Calculated properties

## amorphous InGaZnO<sub>4</sub> (a-InGaZnO<sub>4</sub>), H atom (neighbours Ga at 1.77 Å (which has 3 O), In at 2.06 Å (5 O), In at 2.07 Å (5 O); nearest O at 2.44 and 2.69 Å; H at 2.27 Å) at an O vacancy holding two H (charge 0; as two H on metals; the missing O was bonded to 3 In and 1 Ga; nearest metals Ga at 1.7 Å, In at 2.1 Å, In at 2.3 Å, In at 2.6 Å and Zn at 3.4 Å)
DFT-r2SCAN results
remark: such values missed their lab check, which had only other elements; a learned potential made the glass; the sign means little, as η is near 1
quadrupole coupling C_Q of ²H: 0.036 MHz
field-gradient asymmetry η: 0.91

## a-In–Ga–Zn–O with cation ratio In:Ga:Zn = 4:2:3, H atom (neighbours In at 1.87 Å (which has 5 O), In at 1.93 Å (5 O); nearest O at 2.35 and 2.52 Å) at interstitial H (charge -1; as H on metal; nearest metals In at 1.9 Å, In at 1.9 Å, Ga at 2.8 Å, Ga at 2.9 Å and In at 3.2 Å)
HSE06 on r2SCAN geometries results
remark: such values missed their lab check, which had only other elements; a learned potential made the glass; usually not the lowest form at this charge
quadrupole coupling C_Q of ²H: 0.074 MHz
field-gradient asymmetry η: 0.04

## a-In–Ga–Zn–O with cation ratio In:Ga:Zn = 1:2:1, H atom (neighbours Zn at 1.61 Å (which has 2 O), Ga at 1.96 Å (5 O); nearest O at 2.52 and 2.57 Å) at an O vacancy holding two H (charge 0; as two H on metals; the missing O was bonded to 1 Ga and 3 Zn; nearest metals Zn at 1.7 Å, Zn at 1.9 Å, Zn at 1.9 Å, Ga at 2.4 Å and In at 3.5 Å)
DFT-r2SCAN results
remark: such values missed their lab check, which had only other elements; a learned potential made the glass; includes a lasting rearrangement of the glass
quadrupole coupling C_Q of ²H: 0.059 MHz
field-gradient asymmetry η: 0.19

## a-In–Ga–Zn–O with cation ratio In:Ga:Zn = 1:1:4, H atom (neighbours Zn at 1.69 Å (which has 3 O), Zn at 1.77 Å (3 O), In at 2.34 Å (4 O); nearest O at 2.73 and 2.75 Å) at an O vacancy holding one H (charge +1; as H on metal; the missing O was bonded to 1 In and 3 Zn; nearest metals Zn at 1.7 Å, Zn at 1.9 Å, In at 2.2 Å, Zn at 2.5 Å and Ga at 3.6 Å)
DFT-r2SCAN results
remark: such values missed their lab check, which had only other elements; a learned potential made the glass
quadrupole coupling C_Q of ²H: -0.040 MHz
field-gradient asymmetry η: 0.89